Simulation summary

VBaKO₄ in Pnma, no. 62; DFT (r2SCAN); 3p-projected electron count per K site in the occupied bands: 6.0; occupied K 3p band centre relative to the VBM: -11.68 eV; 5p-projected electron count per Ba site in the occupied bands: 5.9; occupied Ba 5p band centre relative to the VBM: -9.87 eV; 3d-projected electron count per V site in the occupied bands: 3.0; occupied V 3d band centre relative to the VBM: -2.54 eV
Sc₄CCl₆ in Pbam, no. 55; DFT (r2SCAN); 3d-projected electron count per Sc site in the occupied bands: 1.6; mean energy of the filled scandium 3d states measured from the Fermi level: -3.50 eV; 2p-projected electron count per C site in the occupied bands: 3.5; mean energy of the filled carbon 2p states measured from the Fermi level: -2.85 eV; 3p-projected electron count per Cl site in the occupied bands: 5.4; mean energy of the filled chlorine 3p states measured from the Fermi level: -5.67 eV
Cu4ZnSn in F-43m; DFT (r2SCAN); 5p-projected electron count per Sn site in the occupied bands: 3.4; mean energy of the filled tin 5p states measured from the Fermi level: -3.85 eV
La2PdCuGe4 in Amm2; DFT (r2SCAN); 5d-projected electron count per La site in the occupied bands: 2.1; mean energy of the filled lanthanum 5d states measured from the Fermi level: -2.58 eV; 4f-projected electron count per La site in the occupied bands: 0.2; mean energy of the filled lanthanum 4f states measured from the Fermi level: -1.73 eV; 4d-projected electron count per Pd site in the occupied bands: 9.2; mean energy of the filled palladium 4d states measured from the Fermi level: -3.94 eV
CaNi5P2 in Immm; DFT (r2SCAN); 3d-projected electron count per Ni site in the occupied bands: 8.9; mean energy of the filled nickel 3d states measured from the Fermi level: -2.21 eV; 3p-projected electron count per P site in the occupied bands: 4.0; mean energy of the filled phosphorus 3p states measured from the Fermi level: -5.35 eV
Bi₃In₂Rb₃ in Cmcm, no. 63; r²SCAN+rVV10; 4p-projected electron count per Rb site in the occupied bands: 6.0; mean energy of the filled rubidium 4p states measured from the Fermi level: -12.40 eV; 5s-projected electron count per In site in the occupied bands: 1.3; mean energy of the filled indium 5s states measured from the Fermi level: -5.46 eV; 5p-projected electron count per In site in the occupied bands: 1.9; 6s-projected electron count per Bi site in the occupied bands: 1.7
Ga₂BaO₄ in P6₃22, no. 182; DFT (r2SCAN); 2p-projected electron count per O site in the occupied bands: 5.1; occupied O 2p band centre relative to the VBM: -1.46 eV
TaTi₂La₃O₁₁ in Pmc2₁, no. 26; DFT (r2SCAN); 5d-projected electron count per Ta site in the occupied bands: 2.3; occupied Ta 5d band centre relative to the VBM: -3.48 eV; 2p-projected electron count per O site in the occupied bands: 4.8; occupied O 2p band centre relative to the VBM: -1.92 eV
Pd₄Zr₃As₄ in Pm, no. 6; DFT (r2SCAN); 4d-projected electron count per Zr site in the occupied bands: 3.0; mean energy of the filled zirconium 4d states measured from the Fermi level: -2.91 eV; 4d-projected electron count per Pd site in the occupied bands: 9.2; mean energy of the filled palladium 4d states measured from the Fermi level: -3.67 eV; 4s-projected electron count per As site in the occupied bands: 1.6; mean energy of the filled arsenic 4s states measured from the Fermi level: -11.98 eV
Au₂Pd₂Ca₇ in Imm2, no. 44; DFT (r2SCAN); 4d-projected electron count per Pd site in the occupied bands: 9.7; mean energy of the filled palladium 4d states measured from the Fermi level: -2.92 eV; 5d-projected electron count per Au site in the occupied bands: 9.9; mean energy of the filled gold 5d states measured from the Fermi level: -4.91 eV
YVPt2Sn2 in Pmn21; DFT (r2SCAN); 4d-projected electron count per Y site in the occupied bands: 2.2; occupied Y 4d band centre relative to the VBM: -2.39 eV; 3d-projected electron count per V site in the occupied bands: 3.8; occupied V 3d band centre relative to the VBM: -1.61 eV; 5d-projected electron count per Pt site in the occupied bands: 8.9; occupied Pt 5d band centre relative to the VBM: -3.83 eV
Al₂PtPd₈ in C2/m, no. 12; DFT (r2SCAN); 4d-projected electron count per Pd site in the occupied bands: 9.3; mean energy of the filled palladium 4d states measured from the Fermi level: -2.80 eV; 5d-projected electron count per Pt site in the occupied bands: 9.0; mean energy of the filled platinum 5d states measured from the Fermi level: -2.70 eV; 3p-projected electron count per Al site in the occupied bands: 2.0; mean energy of the filled aluminum 3p states measured from the Fermi level: -4.01 eV
In₃Rh₄Y in P4/mmm, no. 123; DFT (r2SCAN); 5p-projected electron count per In site in the occupied bands: 2.0; mean energy of the filled indium 5p states measured from the Fermi level: -3.72 eV
Ca₆GeSi₂ in Immm, no. 71; DFT (r2SCAN); 4s-projected electron count per Ge site in the occupied bands: 1.8; mean energy of the filled germanium 4s states measured from the Fermi level: -7.97 eV; 4p-projected electron count per Ge site in the occupied bands: 4.1; mean energy of the filled germanium 4p states measured from the Fermi level: -1.72 eV; 3p-projected electron count per Si site in the occupied bands: 4.1; mean energy of the filled silicon 3p states measured from the Fermi level: -1.94 eV
CrBi₁₄O₂₄ in P1, no. 1; DFT (r2SCAN); 2p-projected electron count per O site in the occupied bands: 5.0; occupied O 2p band centre relative to the VBM: -2.35 eV
SnBaO₂ in P2₁/c, no. 14; DFT (r2SCAN); 5p-projected electron count per Ba site in the occupied bands: 5.9; occupied Ba 5p band centre relative to the VBM: -12.50 eV; 5s-projected electron count per Sn site in the occupied bands: 1.4; occupied Sn 5s band centre relative to the VBM: -4.90 eV; 5p-projected electron count per Sn site in the occupied bands: 1.4; occupied Sn 5p band centre relative to the VBM: -2.99 eV
Np₃InRb₃S₈ in R3̄m, no. 166; r²SCAN+rVV10; 5f-projected electron count per Np site in the occupied bands: 4.1; mean energy of the filled neptunium 5f states measured from the Fermi level: -0.94 eV; 3p-projected electron count per S site in the occupied bands: 4.7; mean energy of the filled sulfur 3p states measured from the Fermi level: -3.01 eV
TlH₂PO₄ in P2₁/c, no. 14; DFT (r2SCAN); 6s-projected electron count per Tl site in the occupied bands: 1.9; occupied Tl 6s band centre relative to the VBM: -2.08 eV; 6p-projected electron count per Tl site in the occupied bands: 0.4; occupied Tl 6p band centre relative to the VBM: -2.83 eV; 1s-projected electron count per H site in the occupied bands: 0.4; occupied H 1s band centre relative to the VBM: -7.79 eV
IrYLa₂Sr in P4/mmm, no. 123; DFT (r2SCAN); 5d-projected electron count per Ir site in the occupied bands: 8.0; mean energy of the filled iridium 5d states measured from the Fermi level: -3.13 eV
Ti₂BaO₅ in Pnma, no. 62; DFT (r2SCAN); 5p-projected electron count per Ba site in the occupied bands: 5.9; occupied Ba 5p band centre relative to the VBM: -9.99 eV; 3d-projected electron count per Ti site in the occupied bands: 2.0; occupied Ti 3d band centre relative to the VBM: -2.68 eV; 2p-projected electron count per O site in the occupied bands: 5.0; occupied O 2p band centre relative to the VBM: -1.91 eV
Pd₃LaSi₂ in C2/m, no. 12; DFT (r2SCAN); 5d-projected electron count per La site in the occupied bands: 2.2; mean energy of the filled lanthanum 5d states measured from the Fermi level: -2.73 eV; 4f-projected electron count per La site in the occupied bands: 0.2; mean energy of the filled lanthanum 4f states measured from the Fermi level: -2.17 eV; 4d-projected electron count per Pd site in the occupied bands: 9.2; mean energy of the filled palladium 4d states measured from the Fermi level: -3.64 eV
RhGdI in P3̄m1, no. 164; r²SCAN+rVV10; 5p-projected electron count per I site in the occupied bands: 5.3; mean energy of the filled iodine 5p states measured from the Fermi level: -3.53 eV
AgTlK₂Br₄ in Cmcm, no. 63; r²SCAN+rVV10; 3p-projected electron count per K site in the occupied bands: 6.0; occupied K 3p band centre relative to the VBM: -11.90 eV; 6s-projected electron count per Tl site in the occupied bands: 2.0; occupied Tl 6s band centre relative to the VBM: -3.50 eV; 6p-projected electron count per Tl site in the occupied bands: 0.8; 4d-projected electron count per Ag site in the occupied bands: 9.9
NiVGe in Pnma, no. 62; DFT (r2SCAN); 3d-projected electron count per V site in the occupied bands: 3.9; mean energy of the filled vanadium 3d states measured from the Fermi level: -1.82 eV; 3d-projected electron count per Ni site in the occupied bands: 8.9; mean energy of the filled nickel 3d states measured from the Fermi level: -2.54 eV; 4s-projected electron count per Ge site in the occupied bands: 1.4; mean energy of the filled germanium 4s states measured from the Fermi level: -9.85 eV